Q: What does HSE give for a neutral native Se interstitial in Ba2Se3 (Cmc21) (Se-rich limit, 30-atom supercell)?
A: The energy of formation is -0.09 eV.

Q: What does MACE-MPA-0 (machine-learned potential) give for a Ru dopant on an Al site (site 1 of 3) in TiAl2 (Cmmm) (1/24 substitution)?
A: The ΔE_sub is -0.32 eV.

Task: estimate the DFT-LDA result for a Bi dopant on a Ti site in Ca4TiN4 (P-1) (1/4 substitution) (remark: doubtful: it includes the strain energy of another functional's geometry).
Answer: ΔE_sub 6.47 eV

Q: What does DFT-LDA give for Ti3Al (100) (I4/mmm) (5.9-Å-thick slab)?
A: The vacuum work function is 4.00 eV.

Q: What does r²SCAN give for Ni6In2N (111) (Fm-3m) (4.3-Å-thick slab)?
A: The surface energy σ is 1.38 J/m².

Task: estimate the PET-OMAD-S (machine-learned potential) result for Sc2MoGa5 (I4mm).
Answer: elastic stiffness c44 40.20 GPa, polycrystalline Poisson's ratio ν (Hill average) 0.321, speed of sound (longitudinal, polycrystalline) 4.907 km s⁻¹, S-wave velocity of the polycrystalline material 2.522 km s⁻¹ and Debye temperature from elastic constants 332.1 K

Task: estimate the r²SCAN result for NaLiMgCoF6 (R3).
Answer: magnetic moment 0.30 μB per atom

Q: What does r²SCAN give for a neutral As monovacancy (site 6 of 6) in Ga5Al3As6Sb2 (Pm) (cell size N_atoms = 32)?
A: The mean outward NN displacement Δr around the defect is -0.169 Å and the greatest distance moved by any host atom is 0.738 Å.

Task: estimate the BEEF-vdW result for Ti2TaFe (110) (P4/mmm) (8.4-Å-thick slab) (remark: doubtful: it includes the strain energy of another functional's geometry).
Answer: surface energy σ 2.26 J/m²

Q: What does r²SCAN give for Cs2Pt3Te4 (110) (Fmmm) (12.1-Å-thick slab)?
A: The surface energy σ is 0.70 J/m².

Task: estimate the HSE06+D3(BJ) result for an Al dopant on a Hf site in HfS3 (P21/m) (1/8 substitution) (remark: doubtful: it includes the strain energy of another functional's geometry).
Answer: ΔE_sub 4.28 eV

Task: estimate the TASK result for the (100) surface of GaAl2As3 (Pmn21) (8.0 Å film).
Answer: conduction band minimum below the vacuum level 3.63 eV

Task: estimate the GGA-PBEsol result for Cs2RbMnO4 (100) (Imm2) (9.4-Å-thick slab).
Answer: magnetic moment 0.25 μB per atom

Task: estimate the r²SCAN result for TiNi2Te3 (P21/m).
Answer: near-Fermi-level density of states (DOS, window half-width ≈ 0.4 eV) 0.765 states/eV per atom

Q: What does rVV10 give for CdI2-type SiS2 (remark: doubtful: two programs disagree under rVV10)?
A: The orientationally averaged effective hole mass (harmonic average) is 1.113 m₀.

Q: What does SG4 give for Te substituting for Se (site 2 of 2) in La6IrP2Se3 (P-1) (1 in 9)?
A: The near-Fermi-level density of states (DOS, window half-width ≈ 0.4 eV) is 0.502 states/eV per atom.